Calculations on Ge on Y's site next to interstitial H in cubic Y2O3 in Ia-3 (in its lowest form at each charge) with DD-r2SCAN (remark: its two charges lie on unlike sites or axes; not checked against measurements) yield a (2+/0) transition level above the valence band of 4.10 eV, a shift per unit pressure of the (+2/0) defect level measured from the valence band edge, E$_T$ − E$_V$ of 45 meV/GPa and a pressure coefficient of the depth of the (+2/0) charge transition level below the conduction band edge of -16 meV/GPa.

With ωB97M-V/SMD//B3LYP-D4, we obtain for the intermediate in the aqueous oxidation of the Si-Si bond of SiH(OH)-Si on an edge of a ten-atom cage cut from silicon and capped with H, as on a (100) face (a cluster model of silicon) by peracetic acid with HF (3 further explicit waters, etchant at 1 mol/L, its parts already together, multistep oxidation; at this point: adduct) a WBI of the Si–Si bond to the leaving group of 0.88, an IAO charge on the central Si atom of 0.79 e and an IAO-derived partial atomic charge on the Si being displaced of -0.01 e.

Calculations on plasma-free ALD of Ru onto Ru(10$\bar{1}$1) from Ru(C5H4Et)(2,4-Me2C5H5), O$_2$ and H$_2$, dosed in that order (doses: 10 Pa for 2 s then 100 Pa for 10 s then 100 Pa for 10 s, with 5 s purges, dmpd: 2,4-dimethylpentadienyl) with a mean-field microkinetic model on r2SCAN+rVV10//rev-vdW-DF2 (worse than guessing on published processes) (remark: this model missed its lab check; the model has no sink for the precursor's carbon, so any that stays limits growth; saturation is unsure, as dense layers rebuild the surface; no growth of Ru; that may be false, as this functional puts deposition too far uphill) yield a net growth per cycle (GPC) of Ru at 100 °C of 0.00 atoms/nm².

With r2SCAN-D4//ωB97X-D3(BJ), we obtain for the gas-phase dissociative ionization e⁻ + Pd(OH)(hfac) → Pd(OH)⁺ + hfac + 2 e⁻ (hfac: hexafluoroacetylacetonato) (remark: not checked against measurements) a minimum energy thermochemically required for the reaction at 0 K of 12.13 eV.

Calculations on a substitutional Rh impurity at the Ga site in wurtzite GaN (charge +1, spin 1/2, about C1 symmetry, nucleus: Ga with 4 N at 1.93 to 1.99 Å, 3.24 Å from the atom with the most spin) with DD-PBE0 on HSE06 geometries yield a C$_Q$(⁶⁹Ga) of 14.1 MHz and a net spin within the atom's Voronoi cell of 0.005 electrons.

Calculations on a substitutional Nb impurity at the Hf site adjacent to a substitutional Si impurity at the Hf site in monoclinic HfO$_2$ in P2$_1$/c, No. 14 (net spin 1 μB at charge 0 and 2 μB at charge -1, in a metastable form at charge -1) with HISS yield a generalized coordinate change ΔQ, charge states 0/-1 of 1.46 amu^½ Å and a maximum displacement of any atom between the q = 0 and q = -1 geometries of 0.14 Å.

Calculations on an O atom (neighbours Ga at 1.86 Å (which has 4 O), In at 2.16 Å (5 O), In at 2.46 Å (6 O); 2.06 Å from the defect) at an O vacancy (charge +2; the missing O was bonded to 2 In and 1 Ga; nearest metals Ga at 2.1 Å, In at 2.4 Å, In at 2.4 Å, In at 3.5 Å and Ga at 3.7 Å) in amorphous In-Ga-Zn oxide (In:Ga:Zn = 3:2:1) (1 eV broadening, energy scale calibrated to ZnO's measured peak) with LAK with a full core hole on r2SCAN geometries (remark: not checked against measurements; a learned potential made the glass) yield an O K-edge XANES peak height (absolute cross section, peak 1 of 2) of 0.98 Mb and an O K-edge XANES peak height (absolute cross section, 2nd of 2 peaks) of 0.40 Mb.

Calculations on Ge–O bond cleavage in Ge(OH)F$_2$-OSiH$_3$ (a cluster model of SiGe oxide) by HF in aqueous solution (3 further explicit waters, etchant at 1 mol/L, associative path) with ωB97M-V/SMD//B3LYP-D4 (remark: this method missed its lab check) yield a ΔE$_{el}$(separated reactants → TS1, Ge–F formation + 2 H transfers) of -38.5 kJ/mol, a relative electronic energy of the first intermediate (adduct, separated reactants = 0) of -84.1 kJ/mol, a ZPE-uncorrected electronic energy of TS2 relative to separated reactants, Ge-O forming plus H transfer of -59.5 kJ/mol, an E$_{el}$(INT2, adduct) − E$_{el}$(separated reactants) of -103.5 kJ/mol, a relative electronic energy of TS3 (transfer of 2 H, separated reactants = 0) of -73.1 kJ/mol and an electronic energy of the third intermediate (an adduct) with respect to the isolated reactants of -85.1 kJ/mol.

With GGA-PBEsol, we obtain for Pt$_2$Si in I4/mmm, No. 139 (in tension along [001], other stresses relaxed) a true tensile stress σ at ε = 15% of 20.8 GPa.

Calculations on the band of the O-H stretch of weakly hydrogen-bonded OH bonded to Si (the 3rd highest in wavenumber of 3 such; one mode per cell) at the reacting site after the step O-H* + HfI4 → O-HfI3* + HI on α-cristobalite SiO2(101) with 4.9 single silanols per nm² (1.6 nm² cell) with rev-vdW-DF2 (remark: such values missed their lab check in r2SCAN+rVV10; the product may have lower forms) yield a ν̃_harm of 3459 1/cm.

With r2SCAN+rVV10 on r2SCAN geometries, we obtain for (110) cleavage through a layer of substitutional Al on Ru sites in RuAl in Pm$\bar{3}$m, No. 221 (1.99 Al per nm² or 1 per 4 primitive cells of the plane, neutral cell, cut between atomic planes 2.11 Å apart, with Ru and Al outermost on both sides) (remark: not checked against measurements; r2SCAN probably overstates the clean faces' magnetism) a change in rigid work of separation per Al atom relative to the pure crystal of -0.87 eV, a maximum traction under rigid separation (estimated at the r2SCAN peak-traction opening) of 34.6 GPa and a relative change in maximum cleavage stress with respect to the pristine crystal, estimated at the separation where the r²SCAN traction peaks of -5.6 %.

Calculations on FeAl in Pm$\bar{3}$m, No. 221 (in tension along [110], other stresses relaxed) with r2SCAN meta-GGA (remark: a lower, probably false magnetic state was set aside; run without spin, though a magnetic state lies lower at the highest stress; past the first instability in r2SCAN) yield a d(Fe–Al) of the most stretched bond at tensile strain ε = 7.5% of 2.560 Å, a d(Fe–Al) of the most stretched bond at tensile strain ε = 10% of 2.598 Å, a d(Fe–Al) of the most stretched bond at tensile strain ε = 12.5% of 2.638 Å, a d(Fe–Al) of the most stretched bond at tensile strain ε = 15% of 2.678 Å, a d(Fe–Al) of the most stretched bond at tensile strain ε = 17.5% of 2.720 Å and a d(Fe–Al) of the most stretched bond at tensile strain ε = 20% of 2.761 Å.

Calculations on the second intermediate in the aqueous cleavage of the Ga-As bond of Ga(OH)2(H2O)-AsH2 (a cluster model of GaAs) by HF2⁻ (3 further explicit waters, etchant at 1 mol/L, a path on which the metal first binds the new group; at this point: with the bond whole and a new group other than water on the metal) with ωB97M-V/SMD//B3LYP-D4 yield a Wiberg bond index of the Ga–As bond to the leaving group of 0.37, an IAO-derived partial atomic charge on the As being displaced of 0.27 e and a Wiberg bond index of the newly formed Ga–F bond of 0.45.

With HSE06 hybrid DFT, we obtain for a substitutional W impurity at the Hf site adjacent to an O self-interstitial in HfZrO$_4$ in Pc, No. 7 (polar orthorhombic phase, Hf and Zr in alternate (001) planes, charge -2, spin 1, about C1 symmetry, nucleus: W with 7 O at 1.98 to 2.28 Å, part of the defect and with the most spin) (remark: transition-metal guests' couplings missed their lab check; much of the isotropic part may be the PAW potential's error; the PAW potential made test molecules' isotropic parts too large; the orbital term is left out, and may be large; the isotropic part lacks core polarization; in a test radical the isotropic part was over 25% off the all-electron value) a ¹⁸³W hyperfine tensor principal value of smallest magnitude of -133 MHz, a principal ¹⁸³W hyperfine coupling constant (second largest in magnitude) of -158 MHz and a largest-magnitude principal value of the ¹⁸³W hyperfine tensor of -164 MHz.

Calculations on a Hf atom (in C16H41HfN4; bonded to 4 N, and to O of the surface) of reacted Hf(NEt2)4 (turned into C16H41HfN4 (with H from the slab, on O)) on OH- and H-passivated Si(100)-2×1 (one of each per dimer, OH lining one side of the row and H the other) (coverage 0.42 per nm²) with PBEsol ΔSCF on r2SCAN+rVV10 geometries (remark: not checked against measurements; the surface is metastable, as it has a lower form; other products may be lower; less sure for a transition metal in a compound) yield a core-level Hf 4f7/2 binding-energy shift (relative to Hf bonded to 4 N in gaseous Hf(NEt2)4) of 0.06 eV.

Calculations on a substitutional N impurity at the O site in ZrSiO$_4$ in I4$_1$/amd, No. 141 (charge +2, spin 1/2, about C1 symmetry, nucleus: Zr with 7 O at 2.02 to 2.45 Å and 1 N at 2.21 Å, 2.21 Å from the atom with the most spin) with HSE06 hybrid DFT (remark: a lower, rearranged state exists) yield a quadrupole interaction constant eQV_zz/h for zirconium-91 of -28.4 MHz, a quadrupole asymmetry parameter of 0.89, a net spin within the atom's Voronoi cell of -0.008 electrons, a s-orbital spin population in the atom's PAW sphere of -0.002 electrons and an integrated d spin density inside the atomic PAW sphere of -0.007 electrons.